{"formula": "Ni-In-Ga compound Ni2InGa2", "sg": "P-3m1, #164", "xc": "MACE-MPA-0 (machine-learned potential)", "V/N [Å^3/atom]": 15.8}